Formula	Space group	System	Functional	Result
AlCoRu	Cmcm, orthorhombic	-0.8% equibiaxial strain in (001)	optB88-vdW	net magnetization 0.6 μ_B/atom
Si6CSn2Ge3	C2, monoclinic	+1.6% equibiaxial strain in (001)	HISS	theoretical minimum direct band gap 0.743 eV; E(ε) − E(0) 6.451 meV atom⁻¹; mean biaxial stress (tension positive) 3.120 GPa